At the DD-PBE0 on HSE06 geometries level, Li on Zn's site next to N on O's site in InGaZnO4 in P2/m (Ga and Zn ordered in rows, charge +3, spin 1/2, on the O site with 2 Ga and 2 Zn at a mean 1.99 Å, about C1 symmetry, nucleus: O with 1 N at 1.32 Å and 2 In at 2.22 to 2.46 Å, 1.32 Å from the atom with the most spin) shows an isotropic ¹⁷O hyperfine coupling a of -21.7 MHz, an axial ¹⁷O hyperfine coupling b (A∥ = a + 2b) of -35.3 MHz, a quadrupole coupling eQVzz/h of ¹⁷O of -11.1 MHz and a net spin on the atom (in its Voronoi cell) of 0.193 electrons.